formula  symmetry  case  functional  remark  result
Er4Mn3Rh13B4  Amm2, #38  -  r²SCAN  4f moments left out  maximum local magnetic moment 3.65 μB; magnetization 0.00 T; magnitude of the spin polarization at the Fermi level 0.00 %; energy of the lowest non-ferromagnetic order relative to the ferromagnetic state -90 meV per magnetic atom
BiNiO2F  Cc, #9  -  r2SCAN+rVV10  -  D_calc 8.46 g/cc; energy above the convex hull of competing phases 91 meV/atom; cohesion energy 4.41 eV per atom
SnSbTe  P-3m1, #164  -  r2SCAN+rVV10  -  net spin moment 0.00 μB per atom
SrSnC  P21/c  -  r²SCAN  -  D_calc 4.39 g/cc; energy above the convex hull of competing phases 55 meV/atom; cohesion energy 4.70 eV per atom; Fermi-level density of states 0.26 per eV per atom
MgGa2C2  P3, #143  -  r²SCAN  -  V/N 14.8 A^3/atom
HfFe3As4  Pm  -  r²SCAN  -  elastic shear modulus 56 GPa; Young modulus 135 GPa
Li2AuF6  P42/mnm  -  HSE06  -  calculated VBM–CBM gap 2.63 eV
TiTeF8  P2_1, #4  -  r2SCAN+rVV10  -  ΔE_f -2.95 eV per atom
ZnAu3GaSe4  P4/nmm, #129  -  r2SCAN+rVV10  -  ΔE_f -0.15 eV per atom
V3Mn4Ga  P4/mmm  -  r²SCAN  -  net spin moment 0.53 μB per atom
Li2Hf2IrPtAlSn  R3m, #160  temperature: 300, doping: 20  scattering in proportion to the density of states in r2SCAN with spin-orbit coupling  -  S (n-type, 10²⁰ cm⁻³, 300 K, τ ∝ 1/DOS) -330 μV/K; Seebeck coefficient at 300 K and a hole concentration of 10²⁰ cm⁻³ (scattering rate proportional to the DOS) 235 μV/K
LuYMgSnO6  P21  -  an optimally tuned hybrid (PBE-based, with a spin-orbit correction)  -  excess of the minimum direct energy gap over E_g as predicted by the optimally tuned hybrid 0.00 eV